Simulation summary

Calculations on ordered Ge0.9Si0.1 (space group I-4m2, tetragonal) with PBEsol yield a bulk modulus of 70 GPa.